Simulation summary

DFT-r2SCAN predicts that Cs₃Ag (P2₁/m) has a net spin moment of 0.00 Bohr magnetons per atom. r²SCAN+rVV10 gives MoB₂S₄ (R3m) a net spin moment of 0.00 Bohr magnetons per atom.